First-principles data

When BiRbSe2 (R-3m, no. 166) is calculated with hybrid DFT (HSE06), the calculated least direct gap is 2.11 eV.
We ran PBE+U on CuFe3La4O12 (P-1, no. 2) and found that its calculated least direct gap is 0.58 eV.